{"compound": "HCOOH(ads) → CHOH(ads) + O(ads) on Mo(110) at a CO precoverage of 7.1 nm⁻²", "system": "surface cell area 1.12 nm²", "method": "harmonic transition-state theory on rev-vdW-DF2", "remark": "this method missed its lab check on clean surfaces' barriers; the barrier may be far too high, as the top wasn't joined to the reactant; no saddle, as the path falls straight to the products", "log10 of the forward rate constant in s⁻¹ at 200 °C": 10.0, "log10 of the forward rate constant in s⁻¹ at 300 °C": 10.6, "log10 of the forward rate constant in s⁻¹ at 400 °C": 11.0, "common logarithm of the rate constant of the back reaction in s⁻¹ per site, at 300 °C and unit coverages": 1.0}
{"compound": "zircon-type hafnium silicate", "system": "B_Si defect, spin state with total moment 1 μB for defect charge 0 and 0 μB for defect charge -1", "method": "HISS", "offset ΔQ of the potential energy curve minima for charge states 0 and -1 [amu^½ Å]": 3.99, "ΔR_max between charge states 0 and -1 [Å]": 0.45}
{"compound": "zinc-blende silicon carbide", "system": "Pt_Si defect, spin state with total moment 0 μB for defect charge +2 and 1 μB for defect charge +1", "method": "r2SCAN meta-GGA", "remark": "the same atoms are lower as another defect; this method missed its lab check", "E(2+/+) - E_VBM [eV]": 0.44, "E_CBM - E(2+/+) [eV]": 1.28}
{"compound": "Al(CH3CH(CH2)CH3)* decomposition to Al* and CH3CH(CH2)CH3* on aluminum-terminated Ni2Al3(10-11)", "method": "RPBE//rev-vdW-DF2", "energy barrier for the surface reaction from the adsorbed initial state [eV]": 1.02}
{"compound": "rock salt Al0.75Sc0.25N with Be on 2.08% of the cation sites and O on 2.08% of the anion sites", "system": "stress-free, one quasi-random Al35Sc12BeN47O cell", "method": "r²SCAN+rVV10", "mean Bader charge on Al atoms [e]": 2.53, "mean Bader charge on Sc atoms [e]": 1.90, "mean Bader charge on Be atoms [e]": 1.74, "mean Bader charge on N atoms [e]": -2.37, "mean Bader charge on O atoms [e]": -1.56}
{"compound": "diffusion of the O vacancy along the (101) twin boundary in monoclinic HfO2", "system": "charge 0", "method": "DD-PBE0", "remark": "the same calculation in r2SCAN missed its lab check; not relaxed in its magnetic state", "segregation energy of the defect from the HfO2 lattice interior (negative = trapped at the boundary) [eV]": -0.82}
{"compound": "AlOs", "space_group": "Pm-3m, No. 221", "system": "yttrium diffusion via vacancies, occupying the Al lattice site, associated with a missing Al atom", "method": "r2SCAN meta-GGA", "remark": "not checked against measurements; in the lowest pair an atom of Os has filled the Al vacancy and left its own site empty", "vacancy–solute binding energy, positive for attraction [eV]": 0.73}
{"compound": "elementary step CH3OH* + * → CH2OH* + H* on Ir(100)", "method": "RPBE//rev-vdW-DF2", "remark": "not checked against measurements", "energy of reaction with all species adsorbed separately [eV]": -0.27}